Simulation summary

formula & case & functional & remark & result \\
\hline
P42/nmc-phase ZrO2 with 6.25% Y and 3.12% Ti cation substitution, compensated by vacancies on 1.56% of the O sites & fully relaxed, single Zr29Y2TiO63 SQS & PBEsol & the same calculation in r2SCAN+rVV10 missed its lab check & energy referenced to the polar Pca21 structure -13.0 meV per formula unit \\
amorphous SiBCN with 8 at.% H (Si28B24N54C8H10 model) & one Ar atom, at the bottleneck of one simulation cell, in a ring of 3 Si, 4 B, 1 C and 6 N atoms, centered 1.37 Å from the nearest atom of the unperturbed glass, shortest contact Ar–H 2.17 Å & r2SCAN+rVV10 & the glass is a bond-switching model & length of the diffusive jump over the energy barrier 11 Å; maximum displacement of any glass atom between the initial and final states of the hop 0.0 Å; migration energy Em for that individual jump from its shallower side, computed with coarser settings 2.75 eV; ΔE‡ for that one hop from the deeper to the shallower site (coarser settings) 2.76 eV \\